Simulation summary

[r2SCAN+rVV10] Er4PdHg [F-43m]: bulk modulus = 72 GPa
[r²SCAN] monoclinic LaCa3O4 [C2/m]: bulk modulus = 116 GPa
[r2SCAN+rVV10] monoclinic MoIn15Se16S8 [Cm]: bulk modulus = 19 GPa
[r²SCAN] Fe4Al3Si [P-1]: bulk modulus = 125 GPa